First-principles data

Within r2SCAN, the (100) surface of Y2Pd2In (P4/mbm) (3.8 Å film) is found to have a DOS near EF (about ±0.2 eV) of 0.691 states/eV per atom. Within SCAN+rVV10, a nanosheet of tetragonal NbHf2Te2 (I4/mmm, no. 139) (1-layer slab) (remark: doubtful) is found to have a DOS near EF (about ±0.2 eV) of 0.550 states/eV per atom. tetragonal ordered Hf0.5Zr0.5Ag (110) (P4mm, no. 99) (film 4.8 angstroms in thickness) was studied in r2SCAN+SOC, where its DOS near EF (about ±0.2 eV) equals 1.095 states/eV per atom. hexagonal RhMnAs (11-20) (P6_3mc, no. 186) (film 8.1 angstroms in thickness) was studied in r2SCAN, where its DOS near EF (about ±0.2 eV) equals 0.510 states/eV per atom, its spin polarization near EF equals 1.22 % and its maximum local spin moment equals 3.976 Bohr magnetons. La2Ni (C2/m) was studied in HISS, where its DOS near EF (about ±0.2 eV) equals 0.899 states/eV per atom. The (101) surface of Ta5Fe (P4/mmm) (12.1 Å film) was studied in PBEsol, where its DOS near EF (about ±0.2 eV) equals 0.923 states/eV per atom, its spin polarization near EF equals 1.60 % and its maximum local spin moment equals 0.426 Bohr magnetons. monoclinic CuSr2 (010) (C2/m, no. 12) (film 6.4 angstroms in thickness) was studied in PBEsol (remark: doubtful), where its DOS near EF (about ±0.2 eV) equals 0.741 states/eV per atom. The (10-11) surface of corundum-type V2O3 (R-3c) (7.9 Å film) was studied in r2SCAN (remark: doubtful), where its DOS near EF (about ±0.2 eV) equals 0.432 states/eV per atom, its spin polarization near EF equals 51.83 % and its maximum local spin moment equals 1.736 Bohr magnetons. orthorhombic Al2CoMn2B2 (Cmmm, no. 65) was studied in HSE06 (remark: doubtful: the run may have ended in a false, metastable or unconverged electronic or spin state), where its DOS near EF (about ±0.2 eV) equals 0.185 states/eV per atom, its spin polarization near EF equals 18.16 % and its maximum local spin moment equals 0.919 Bohr magnetons. tetragonal CuHfSi2 (100) (P4/nmm, no. 129) (film 9.1 angstroms in thickness) was studied in r2SCAN, where its DOS near EF (about ±0.2 eV) equals 0.456 states/eV per atom. Within r2SCAN+SOC, the (110) surface of Ta3Ru2Al (P4/mmm) (6.3 Å film) is found to have a DOS near EF (about ±0.2 eV) of 0.693 states/eV per atom. Within vdW-DF3-opt1, TiTa (P4/nmm) is found to have a DOS near EF (about ±0.2 eV) of 1.792 states/eV per atom and an average electron speed at the Fermi level of 3.361 10⁵ m/s. monoclinic RhTa (001) (P2/m, no. 10) (film 18.1 angstroms in thickness) was studied in TM, where its DOS near EF (about ±0.2 eV) equals 0.907 states/eV per atom. A sheet of Na2TcI6 (R-3) (1 layer) was studied in LDA, where its DOS near EF (about ±0.2 eV) equals 1.490 states/eV per atom. Within LDA, orthorhombic IrPdTe3 (110) (Cmc2_1, no. 36) (film 8.0 angstroms in thickness) is found to have a DOS near EF (about ±0.2 eV) of 0.587 states/eV per atom. Within HSE06, tetragonal Ga2PdIrLa (100) (P4/nmm, no. 129) (film 4.3 angstroms in thickness) (remark: doubtful) is found to have a DOS near EF (about ±0.2 eV) of 0.386 states/eV per atom. Within BEEF-vdW, monoclinic PtHf2Ge2 (010) (C2/m, no. 12) (film 8.1 angstroms in thickness) is found to have a DOS near EF (about ±0.2 eV) of 0.719 states/eV per atom. Heusler SnPd2Sc (Fm-3m, no. 225) was studied in r2SCAN, where its DOS near EF (about ±0.2 eV) equals 0.450 states/eV per atom and its average electron speed at the Fermi level equals 5.301 10⁵ m/s. tetragonal NiMgP (100) (P4/nmm, no. 129) (film 7.5 angstroms in thickness) was studied in r2SCAN, where its DOS near EF (about ±0.2 eV) equals 0.544 states/eV per atom. Within HSE06, the (001) surface of TiGa (I41/amd) (14.4 Å film) is found to have a DOS near EF (about ±0.2 eV) of 0.383 states/eV per atom. monoclinic SnGa3Pd (010) (P2_1/m, no. 11) (film 5.8 angstroms in thickness) was studied in LDA (remark: doubtful), where its DOS near EF (about ±0.2 eV) equals 0.412 states/eV per atom. tetragonal Zn2LaMg2 (I4/mmm, no. 139) was studied in rMS-RPBEl, where its DOS near EF (about ±0.2 eV) equals 0.833 states/eV per atom. Within MGGAC, tetragonal Al3NiMn2 (101) (P4/mmm, no. 123) (film 8.0 angstroms in thickness) is found to have a DOS near EF (about ±0.2 eV) of 0.499 states/eV per atom, a spin polarization near EF of -8.84 % and a maximum local spin moment of 4.009 Bohr magnetons. tetragonal MoZrN (P4/nmm, no. 129) was studied in SCAN+rVV10, where its DOS near EF (about ±0.2 eV) equals 0.389 states/eV per atom.